DFT results

fluorinated m-HfO2(-111), F areal density 18.3 × 10¹⁴ cm⁻², ligand transfer F* + AlCl(CH3)2 → Cl* + AlF(CH3)2, which hands Cl to a top Hf atom (originally bonded to 5 F and 3 O), 1.31 nm² cell by r2SCAN+rVV10 (remark: the starting site has a lower form; the surface is metastable, as it has a lower form) -> atomic charge of the reacting F atom at the transition state from Bader analysis -0.83 e, atomic charge of the reacting Al atom at the transition state from Bader analysis 2.43 e, atomic charge of the reacting Cl atom at the transition state from Bader analysis -0.67 e
Ru (0001) surface, no adsorbates, etch step HF(g) → F (on 3 Ru) + H (on 3 Ru) (HF breaking its H-F bond), 1.01 nm² cell by r2SCAN+rVV10 -> atomic charge of the reacting F atom at the transition state from Bader analysis -0.65 e, atomic charge of the reacting H atom at the transition state from Bader analysis 0.19 e
InF3 (01-12), ligand transfer F* + HCl → Cl* + HF, which hands Cl to a top In atom (originally bonded to 6 F), 1.17 nm² cell by r2SCAN+rVV10 -> atomic charge of the reacting F atom at the transition state from Bader analysis -0.75 e, atomic charge of the reacting H atom at the transition state from Bader analysis 0.42 e, atomic charge of the reacting Cl atom at the transition state from Bader analysis -0.36 e
bare Mo(110), reaction MoF6 → MoF5* + F* (dissociative adsorption), 1.12 nm² cell by r2SCAN+rVV10 (remark: a structure isn't fully relaxed; other bonds change too; the saddle covers only a later part of the step) -> Bader partial charge of the reacting fluorine atom at the transition state -0.74 e
Rh(111) with 9.1 F per nm² on its terrace, etch step *RhF3 + *F → RhF4(g) (the Rh is an adatom, and takes F from the terrace), 0.99 nm² cell by r2SCAN+rVV10 (remark: r2SCAN+rVV10's magnetism here may be an artefact) -> atomic charge of the reacting F atom at the transition state from Bader analysis -0.60 e
Ir(111) with 8.8 F per nm² on its terrace, etch step *IrF3 + *F → IrF4(g) (the Ir is an adatom, and takes F from the terrace), 1.02 nm² cell by r2SCAN+rVV10 -> atomic charge of the reacting F atom at the transition state from Bader analysis -0.57 e
W(110) whose terrace holds 8.0 F atoms per nm², etch step *WF5 + *F → WF6(g) (the W is an adatom, and takes F from the terrace), 1.13 nm² cell by r2SCAN+rVV10 -> atomic charge of the reacting F atom at the transition state from Bader analysis -0.69 e
Pt(111) whose terrace holds 0.9 F atoms per nm², etch step *PtF5 + *F → PtF6(g) (the Pt is an adatom, and takes F from the terrace), 1.07 nm² cell by r2SCAN+rVV10 (remark: its electronic state is in doubt; other bonds change too) -> atomic charge of the reacting F atom at the transition state from Bader analysis -0.55 e
CaF2 (111), ligand transfer F* + BCl3 → Cl* + BFCl2, which hands Cl to a top Ca atom (originally bonded to 7 F), 1.52 nm² cell by r2SCAN+rVV10 (remark: the saddle may be that of another motion) -> atomic charge of the reacting F atom at the transition state from Bader analysis -0.87 e, atomic charge of the reacting B atom at the transition state from Bader analysis 2.20 e, atomic charge of the reacting Cl atom at the transition state from Bader analysis -0.73 e
amorphous SiO2 with 4.1 F per nm², ligand transfer F* + SiHCl(CH3)2 → Cl* + SiHF(CH3)2, which hands Cl to a top Si atom (originally bonded to 3 O and 1 F), 1.45 nm² cell by r2SCAN+rVV10 (remark: one patch of a glass that a learned potential made) -> atomic charge of the reacting F atom at the transition state from Bader analysis -0.89 e, atomic charge of the reacting Cl atom at the transition state from Bader analysis -0.74 e
α-AlF3(01-12) at its sixfold-coordinated site, ligand transfer F* + Al(CH3)3 → CH3* + AlF(CH3)2, which hands CH3 to a top Al atom (originally bonded to 6 F), 1.92 nm² cell by r2SCAN+rVV10 (remark: the saddle may be that of another motion) -> atomic charge of the reacting F atom at the transition state from Bader analysis -0.93 e, atomic charge of the reacting C atom at the transition state from Bader analysis -0.70 e
YF3(010), ligand transfer F* + SiCl2(CH3)2 → Cl* + SiFCl(CH3)2, which hands Cl to a top Y atom (originally bonded to 8 F), 1.66 nm² cell by r2SCAN+rVV10 (remark: the saddle covers only a later part of the step) -> atomic charge of the reacting F atom at the transition state from Bader analysis -0.90 e, atomic charge of the reacting Si atom at the transition state from Bader analysis 3.01 e, atomic charge of the reacting Cl atom at the transition state from Bader analysis -0.72 e